Simulation summary

Within HSE06+SOC, n-type carriers in triclinic C10H14B2CdCl4N2O4 (space group P-1) is found to have a Seebeck coefficient (1e+18 cm⁻³ doping, 600 K) of -703 uV/K, a Seebeck coefficient (1e+19 cm⁻³ doping, 600 K) of -504 uV/K, a Seebeck coefficient (1e+20 cm⁻³ doping, 600 K) of -307 uV/K and a Seebeck coefficient (1e+21 cm⁻³ doping, 600 K) of -115 uV/K.
Within r²SCAN+SOC, n-type carriers in tetragonal N4SrWZn2 (space group I-42m) is found to have a Seebeck coefficient (1e+18 cm⁻³ doping, 600 K) of -572 uV/K, a Seebeck coefficient (1e+19 cm⁻³ doping, 600 K) of -376 uV/K, a Seebeck coefficient (1e+20 cm⁻³ doping, 600 K) of -196 uV/K and a Seebeck coefficient (1e+21 cm⁻³ doping, 600 K) of -82 uV/K.
Electrons in KPt2Se3 (space group R-3m) was studied in r²SCAN+SOC (remark: The undoped crystal's own electrons and holes change the coefficient by 10 μV/K or more up to 10¹⁸ per cm³ at 900 K, and the second set's often at heavier doping and lower temperature too. Those values hang on the gap, and on giving electrons and holes the same relaxation time. r2SCAN usually makes a gap too narrow. HSE06 gives these bands a gap of 1.44 eV), where its Seebeck coefficient (1e+18 cm⁻³ doping, 600 K) equals -566 uV/K, its Seebeck coefficient (1e+19 cm⁻³ doping, 600 K) equals -369 uV/K, its Seebeck coefficient (1e+20 cm⁻³ doping, 600 K) equals -184 uV/K and its Seebeck coefficient (1e+21 cm⁻³ doping, 600 K) equals -59 uV/K.
N-type carriers in monoclinic ordered BaTe0.5Se2.5 (space group Cm) was studied in r²SCAN+SOC (remark: The undoped crystal's own electrons and holes change the coefficient by 10 μV/K or more up to 10¹⁸ per cm³ at 600 K and up to 10¹⁹ at 900 K, and the second set's often at heavier doping and lower temperature too. Those values hang on the gap, and on giving electrons and holes the same relaxation time. r2SCAN usually makes a gap too narrow. HSE06 gives these bands a gap of 0.99 eV), where its Seebeck coefficient (1e+18 cm⁻³ doping, 600 K) equals -506 uV/K, its Seebeck coefficient (1e+19 cm⁻³ doping, 600 K) equals -338 uV/K, its Seebeck coefficient (1e+20 cm⁻³ doping, 600 K) equals -179 uV/K and its Seebeck coefficient (1e+21 cm⁻³ doping, 600 K) equals -93 uV/K.
N-type carriers in triclinic Ag2BaGeSTe3 (space group P1) was studied in r²SCAN+SOC (remark: The undoped crystal's own electrons and holes change the coefficient by 10 μV/K or more up to 10¹⁹ per cm³ at 600 K and up to 10¹⁹ at 900 K, and the second set's often at heavier doping and lower temperature too. Those values hang on the gap, and on giving electrons and holes the same relaxation time. r2SCAN usually makes a gap too narrow. HSE06 gives these bands a gap of 0.65 eV), where its Seebeck coefficient (1e+18 cm⁻³ doping, 600 K) equals -94 uV/K, its Seebeck coefficient (1e+19 cm⁻³ doping, 600 K) equals -255 uV/K, its Seebeck coefficient (1e+20 cm⁻³ doping, 600 K) equals -120 uV/K and its Seebeck coefficient (1e+21 cm⁻³ doping, 600 K) equals -55 uV/K.
Within HSE06+SOC, p-type transport in monoclinic As3O9Sc (space group Cc) (remark: The holes are so heavy that they may hop rather than move in bands, which the calculation assumes) is found to have a Seebeck coefficient (1e+18 cm⁻³ doping, 600 K) of 766 uV/K, a Seebeck coefficient (1e+19 cm⁻³ doping, 600 K) of 568 uV/K, a Seebeck coefficient (1e+20 cm⁻³ doping, 600 K) of 369 uV/K and a Seebeck coefficient (1e+21 cm⁻³ doping, 600 K) of 167 uV/K.
Within r²SCAN+SOC, holes in Ba4Zn3F14 (space group P-62m) (remark: The holes are so heavy that they may hop rather than move in bands, which the calculation assumes) is found to have a Seebeck coefficient (1e+18 cm⁻³ doping, 600 K) of 919 uV/K, a Seebeck coefficient (1e+19 cm⁻³ doping, 600 K) of 720 uV/K, a Seebeck coefficient (1e+20 cm⁻³ doping, 600 K) of 522 uV/K and a Seebeck coefficient (1e+21 cm⁻³ doping, 600 K) of 319 uV/K.
Within HSE06, p-type transport in monoclinic Bi7O18Ta3 (space group C2/m) is found to have a Seebeck coefficient (1e+18 cm⁻³ doping, 600 K) of 658 uV/K, a Seebeck coefficient (1e+19 cm⁻³ doping, 600 K) of 459 uV/K, a Seebeck coefficient (1e+20 cm⁻³ doping, 600 K) of 261 uV/K and a Seebeck coefficient (1e+21 cm⁻³ doping, 600 K) of 73 uV/K.